DFT results

1. ScRuAl5 [P4/mmm]: DFT-r2SCAN E$_{f}$ -0.57 eV atom⁻¹
2. tantalum arsenide (TaAs) [I4$_{1}$md, #109]: DFT-HSE06 mean atomic volume 17.2 A^3/atom